First-principles data

With r2SCAN+SOC, we obtain for calcium incorporated on the magnesium sublattice (Ca$_{\mathrm{Mg}}$) in MgYSn$_2$ in P4/mmm (1 in 8) an energy of substitution of -0.50 eV. Calculations on KSO4 in P-1 with GGA-PBEsol yield an E$_{form}$ of -1.59 eV per atom. Measurements on it find a formation enthalpy of -458.3 kcal/mol for K2S2O8 (triclinic). Calculations on iridium diphosphide (IrP$_2$) in P2$_1$/c with N12 yield an average volume per atom of 14.7 Å^3/atom. Calculations on lead incorporated on the palladium sublattice (Pb$_{\mathrm{Pd}}$) (site 1 of 2) in Fe$_5$PtPd$_2$Ni$_2$ in P4mm (12.5% Pb) with r²SCAN yield a N(E) within ~0.4 eV of E$_F$ of 0.668 states/eV per atom, a spin polarisation of the electronic states near the Fermi level of -57.44 %, a total spin moment m$_s$ of the cell of 70.29 Bohr magnetons and a maximum local spin moment of 3.220 Bohr magnetons. With HSE12, we obtain for a RbKZn$_2$P$_2$(11$\bar{2}$0) slab in P$\bar{3}$m1 (4.0 Å film) a CBM depth below vacuum of 1.41 eV. With DFT-LDA, we obtain for nitrogen incorporated on the oxygen sublattice (N$_{\mathrm{O}}$) (site 3 of 7) in potassium dimolybdate (K$_2$Mo$_2$O$_7$) in P$\bar{1}$ (1 in 28) a total spin moment m$_s$ of the cell of 1 Bohr magnetons and a maximum local spin moment of 0.820 Bohr magnetons. With vdW-DF3-opt1, we obtain for a Sc$_2$AlNbO$_7$(0 1 0) slab in Cm (4.4 Å film) a computed E$_g$ of 3.36 eV. With WC, we obtain for scandium(III) telluride (Sc$_2$Te$_3$) in R$\bar{3}$ (remark: doubtful: the gap is so narrow that the bands may be crossed or inverted) a computed E$_g$ of 0.05 eV. Calculations on a neutral Rh vacancy in Ca2RhGeSn in C2/m (30-atom cell, from the pure elements) with GGA-PBEsol yield a formation energy E$_f$ of 2.12 eV. Calculations on Cu2ZnSiS4 in Pc with HISS yield a computed widest gap in the density of states around E$_F$ of 3.675 eV and a computed highest occupied to lowest unoccupied eigenvalue gap of 3.675 eV. When Cu2ZnSiS4 (orthorhombic, wurtzite-derived, Pmn21) is measured, the band gap is 2.94 eV. Calculations on molybdenum incorporated on the niobium sublattice (Mo$_{\mathrm{Nb}}$) in Zr$_3$NbC$_2$N$_2$ in R$\bar{3}$m (1 in 4) with r2SCAN+SOC yield a N(E) within ~0.4 eV of E$_F$ of 0.302 states/eV per atom. Calculations on an YNbSi(1 0 0) slab in I4/mmm (3.9 Å film) with GGA-PBEsol yield a surface energy per unit area of 1.90 J m-2. Calculations on a thin film exposing the (100) face of KGeF$_3$ (about 14 Å thick (on the ordered crystal's own axes), with Na for the outermost K) with r²SCAN yield a CBM depth below vacuum of 2.34 eV. With r²SCAN, we obtain for sodium incorporated on the aluminum sublattice (Na$_{\mathrm{Al}}$) in zincblende aluminum nitride (1 in 27) a total spin moment m$_s$ of the cell of 2 Bohr magnetons and a maximum local spin moment of 0.332 Bohr magnetons. Calculations on molybdenum incorporated on the palladium sublattice (Mo$_{\mathrm{Pd}}$) (site 2 of 2) in Pd$_2$Al in Pnma (12.5% Mo) with GGA-PBEsol yield a N(E) within ~0.4 eV of E$_F$ of 0.554 states/eV per atom. With GGA-PBEsol, we obtain for the (100) surface of Ti2NbC2N in I4mm (9.2 Å film) a N(E) within ~0.2 eV of E$_F$ of 0.399 states/eV per atom. Calculations on BaSr$_2$ReO$_6$ in I4/m with MACE-MPA-0 (machine-learned potential) yield an average volume per atom of 16.2 Å^3/atom. Calculations on a Sr$_6$AlSb$_2$(10$\bar{1}$0) slab in P$\bar{6}$2m (14.9 Å film) with BLYP (remark: doubtful: it includes the strain energy of another functional's geometry) yield a surface energy per unit area of 0.38 J m-2. With r²SCAN, we obtain for a neutral gallium-on-silver antisite (Ga$_{\mathrm{Ag}}$) in SrAg$_2$GaSn in I4mm (25-atom cell) a N(E) within ~0.4 eV of E$_F$ of 0.368 states/eV per atom. Calculations on a neutral missing silicon atom (v$_{\mathrm{Si}}$) in calcium strontium orthosilicate (SrCaSiO$_4$) in P2$_1$/m (28-atom cell, from the pure elements) with MACE-MPA-0+D3(BJ) (machine-learned potential) yield a formation energy E$_f$ of 11.47 eV. With HSE, we obtain for the (001) surface of Hf2Ta2C3 in C2/m (15.9 Å film) (remark: doubtful: it includes the strain energy of another functional's geometry) a surface energy per unit area of 2.58 J m-2. With GGA-PBEsol, we obtain for Zr$_8$Pt$_2$In$_3$Ga$_3$ in I4/mmm a bulk modulus K of 118 GPa. Calculations on Rb$_3$Te$_2$Se in P3 with vdW-DF2 yield a computed E$_g$ of 0.35 eV. Calculations on the (100) surface of BaZnO2 in Pna21 (9.5 Å film) with GAM (remark: doubtful: it includes the strain energy of another functional's geometry) yield a surface energy per unit area of 0.49 J m-2. With HSE06+D3(BJ), we obtain for a two-dimensional structure of WReTe$_4$ in P$\bar{1}$ (2 layers) a WF of 4.47 eV. Calculations on lead incorporated on the titanium sublattice (Pb$_{\mathrm{Ti}}$) in Ti$_2$VO$_5$ in C2/c (1 in 8) with GGA-PBEsol (remark: doubtful: it relaxed to a cell whose proportions differ from the given one's by over 8%) yield an energy of substitution of 5.55 eV. Calculations on a PdNi$_2$InSb(11$\bar{2}$0) slab in P3m1 (4.2 Å film) with HSE12s yield a WF of 4.48 eV. With DFT-LDA, we obtain for a two-dimensional structure of TaCoTe$_2$ in P2$_1$/c (2 layers) a computed E$_g$ of 0.00 eV. With r2SCAN+SOC, we obtain for Pt$_5$Cu$_4$ in I4/mmm a computed E$_g$ of 0.00 eV. Calculations on Mn substituting for Pd in CoPt2Pd in P4/mmm (1 in 8) with r²SCAN yield a unit cell dimension a of 2.722 Å, a c lattice constant of 7.673 Å, an avg. dopant–NN distance (12 neighbors) of 2.771 Å and a change in average atomic volume of -0.008 %. With HSEsol, we obtain for aluminum incorporated on the platinum sublattice (Al$_{\mathrm{Pt}}$) in Ca$_2$PtSi in R3m (1 in 7) a N(E) within ~0.4 eV of E$_F$ of 0.497 states/eV per atom. Calculations on a neutral cobalt-on-lanthanum antisite (Co$_{\mathrm{La}}$) in LaCoNi in P$\bar{6}$m2 (24-atom cell) with HSE yield a N(E) within ~0.4 eV of E$_F$ of 0.402 states/eV per atom, a spin polarisation of the electronic states near the Fermi level of -7.08 %, a total spin moment m$_s$ of the cell of 18.8 Bohr magnetons and a maximum local spin moment of 2.151 Bohr magnetons.